Formula; Space group; System; Theory; Mean distance to the closest neighbouring atom [Å]; Minimum distance from Ge to its nearest neighbors [Å]; Distance from Ge to its farthest first-shell neighbor [Å]
tantalum digermanide; P6₂22; +1% uniaxial strain along [0001], other dimensions held; r²SCAN; 2.679; 2.672; 2.896